Computed values

compound; symmetry; theory; density [g/cm³]; mean distance to the nearest neighbour [Å]; lattice constant a [Å]; lattice constant c [Å]; mean distance from Hf to its 14 nearest neighbours [Å]; mean distance from Ta to its 14 nearest neighbours [Å]
Hf3Ta3Sn2; R32; r2SCAN meta-GGA; 13.61; 2.794; 7.560; 9.733; 3.170; 3.154